First-principles data

NiRu3 (No. 12) | MACE-MPA-0 (machine-learned potential) | softest optical mode frequency at q = 0 (negative if unstable) 94.37 cm⁻¹
AlN (F-43m), +1.2% shear strain between [001] and [110] | DFT (LDA) | softest optical mode frequency at q = 0 (negative if unstable) 660.5 cm⁻¹
CaCu2Sn2 (No. 12), -1% uniaxial strain along [001] | MACE-MPA-0 (machine-learned potential) | softest optical mode frequency at q = 0 (negative if unstable) 80.20 cm⁻¹
MnFe2In (No. 225) | PET-OMat-S (machine-learned potential) (remark: not the ground state) | softest optical mode frequency at q = 0 (negative if unstable) 191.6 cm⁻¹